crystal  space group  system  theory  v_median of heat carriers along the axis of smallest κ [km s⁻¹]  median lifetime of the phonons responsible for heat conduction along the hardest heat-flow direction [ps]
monoclinic TaMg2N3  C2/c, no. 15  T = 300 K  r2SCAN  2.3  40